Computed values

Bi2InS4I (C2/m) was studied in MACE-MPA-0 (machine-learned potential), where its V/N equals 28 A^3/atom.